We ran r²SCAN on the point defect Te(Se) (6-fold site) in Y4Se3O2 in C2/m (1 in 9) and found that its lattice constant a is 12.79 Å, its lattice constant b is 3.882 Å, its lattice constant c is 8.721 Å, its mean distance from the doped site to its 6 nearest neighbours is 2.981 Å and its change in volume per atom is 1.804 %.
When Y8SiSe3S4 in R-3m is calculated with r²SCAN, the lattice constant a is 8.013 Å and the lattice constant c is 19.60 Å.
When the point defect O(H) in Cs2LiMnH6 in P-3m1 (5.56% O) is calculated with r²SCAN, the lattice constant a is 6.239 Å, the lattice constant c is 4.921 Å, the mean distance from the doped site to its nearest neighbour is 1.793 Å and the change in volume per atom is 0.947 %.
When the point defect Pb(Si) in Sc5Si3 in P63/mcm (1 in 12) is calculated with r²SCAN, the lattice constant a is 7.939 Å, the lattice constant c is 5.866 Å, the mean distance from the doped site to its 11 nearest neighbours is 3.061 Å and the change in volume per atom is 1.903 %.
We ran r²SCAN on Pd3S in Cmcm and found that its lattice constant a is 7.360 Å, its lattice constant b is 5.351 Å and its lattice constant c is 6.411 Å.
When Na substituting for Li in LiRuO3 in R-3c (1 in 8) is calculated with r²SCAN, the lattice constant a is 5.101 Å, the lattice constant c is 12.98 Å and the change in volume per atom is 1.484 %.
We ran r²SCAN on the point defect In(Bi) (next to 8 Bi and 4 Ca) in CaLaBi6 in P4/mmm (1 in 24) and found that its lattice constant a is 4.951 Å, its lattice constant c is 10.08 Å, its mean distance from the doped site to its 12 nearest neighbours is 3.490 Å and its change in volume per atom is -0.704 %.
When Ag2HgSnS3Se in Cm is calculated with r²SCAN, the lattice constant a is 8.291 Å, the lattice constant b is 8.167 Å and the lattice constant c is 7.297 Å.
We ran GGA-PBEsol on a (010)-cut slab of NbW (about 11 Å thick ({100} on the underlying cubic axes)) and found that its lattice constant a is 4.521 Å, its lattice constant b is 9.066 Å, its mean distance to the nearest neighbour is 2.646 Å and its height between the outermost atoms is 9.643 Å.
When the point defect K(Sr) in SrCa2YPt in P2/m (1 in 6) is calculated with GGA-PBEsol, the lattice constant a is 5.424 Å, the lattice constant b is 5.686 Å, the lattice constant c is 5.687 Å, the mean distance from the doped site to its 12 nearest neighbours is 3.995 Å and the change in volume per atom is 0.423 %.
We ran r²SCAN on GaAl2C in P63/mmc and found that its lattice constant a is 3.052 Å, its lattice constant c is 13.22 Å, its density is 4.226 g/cm³, its mean distance to the nearest neighbour is 2.252 Å and its shortest distance between two atoms is 2.045 Å.
We ran GGA-PBEsol on the point defect F(O) (6-fold site) in A-gadolinium oxide (1 in 18) and found that its lattice constant a is 3.730 Å, its lattice constant c is 5.816 Å, its mean distance from the doped site to its 6 nearest neighbours is 2.689 Å and its change in volume per atom is 1.154 %.
We ran r²SCAN on the point defect Sc(Hf) (site 2 of 2) in SrHf3As4 in P63/mmc (1 in 18) and found that its lattice constant a is 3.908 Å, its lattice constant c is 26.59 Å, its mean distance from the doped site to its 6 nearest neighbours is 2.737 Å and its change in volume per atom is 0.219 %.
We ran r²SCAN on the point defect As(S) (next to 1 Cu and 3 Ti) in Cu2CoTi3S8 in R-3m (1 in 16) and found that its lattice constant a is 6.969 Å, its lattice constant c is 17.33 Å, its mean distance from the doped site to its 4 nearest neighbours is 2.456 Å and its change in volume per atom is 0.642 %.
We ran HSE on KNa2P in Fm-3m and found that its lattice constant a is 7.192 Å, its density is 2.072 g/cm³, its mean distance to the nearest neighbour is 3.114 Å and its shortest distance between two atoms is 3.114 Å.
We ran GGA-PBEsol on EuAg4In8 in C2/m and found that its lattice constant a is 11.49 Å, its lattice constant b is 9.860 Å and its lattice constant c is 5.838 Å.
We ran r²SCAN on Y3ZnGa3Ge2 in P31m and found that its lattice constant a is 7.104 Å and its lattice constant c is 4.114 Å.
When Ba8Au2P in C2/m is calculated with r²SCAN, the lattice constant a is 14.10 Å, the lattice constant b is 10.21 Å, the lattice constant c is 8.053 Å, the density is 4.590 g/cm³, the mean distance to the nearest neighbour is 3.192 Å and the β of the conventional cell is 108.1 °.
When the point defect Bi(Sb) (site 3 of 3) in Sr2Pd3CuSb4 in P-4m2 (1 in 16) is calculated with r²SCAN, the lattice constant a is 4.644 Å, the lattice constant c is 10.86 Å, the mean distance from the doped site to its 5 nearest neighbours is 2.812 Å and the change in volume per atom is 0.614 %.
We ran GGA-PBEsol on a (0001) film of AcAt3 (about 12 Å thick) and found that its lattice constant a is 9.088 Å, its mean distance to the nearest neighbour is 3.407 Å and its height between the outermost atoms is 10.42 Å.
When the point defect Ga(Si) in palladium silicide (Pd2Si) in Fm-3m (1 in 8) is calculated with r²SCAN, the lattice constant a is 5.697 Å, the mean distance from the doped site to its 8 nearest neighbours is 2.520 Å and the change in volume per atom is 0.638 %.
We ran r²SCAN on Cu5In in P-62m and found that its lattice constant a is 4.599 Å and its lattice constant c is 4.264 Å.
When the point defect Te(As) (next to 1 Ga and 3 In) in In2GaAlAs4 in Pm (1 in 16) is calculated with r²SCAN, the lattice constant a is 6.909 Å, the lattice constant b is 4.166 Å, the lattice constant c is 7.257 Å, the mean distance from the doped site to its 4 nearest neighbours is 2.813 Å and the change in volume per atom is 2.084 %.
When V3InC2 in P63/mmc is calculated with r²SCAN, the lattice constant a is 2.976 Å and the lattice constant c is 18.39 Å.